DFT results

We ran HSE06 hybrid DFT on V_O + H near the interface of a-HfO$_2$ on a-In$_3$GaZn$_2$O$_8$ (in the amorphous In$_3$GaZn$_2$O$_8$, 0.5 Å away from interface 2) (remark: one site in one model; shallow levels aren't counted; the passivant doesn't stay bonded at the defect; includes a wider rearrangement of the stack) and found that its stable charge q between the valence and conduction band edges of a-In$_3$GaZn$_2$O$_8$ is 3 e.
We ran TASK on V_O + H near the interface of a-Al$_2$O$_3$ on a-In$_3$GaZn$_2$O$_8$ (in the amorphous Al$_2$O$_3$, 0.4 Å away from interface 1) (remark: one site in one model; shallow levels aren't counted; the passivant doesn't stay bonded at the defect; includes a wider rearrangement of the stack; its depth differs with its charge) and found that its stable charge q between the valence and conduction band edges of a-In$_3$GaZn$_2$O$_8$ is 3 e.